Simulation summary

formula	space group	system	functional	remark	result
Pb2TiNbO6	P4/mmm	neutral O interstitial, 30-atom cell	PBEsol	doubtful: the average over energy may be far from the value at the Fermi level itself, and can even change the other way	near-Fermi-level density of states (DOS, window half-width ≈ 0.4 eV) 0.118 states/eV per atom
CGeSiSn	P3m1, trigonal	-	PBEsol	-	lattice parameter along the a axis 3.705 Å; c lattice constant 6.173 Å
Al$_{2}$GaP$_{2}$Sb	P3m1, trigonal	neutral Sb-on-Ga antisite defect (SbGa), 24-atom cell	PBE+D3(BJ)	-	theoretical highest occupied to lowest unoccupied eigenvalue gap 0.000 eV
Al$_{3}$AsB$_{2}$P$_{4}$	R3m, rhombohedral	neutral vacant P site (VP) (site 3 of 4), 40-atom cell, from the pure elements	SevenNet-0 (machine-learned potential)	-	formation enthalpy 1.99 eV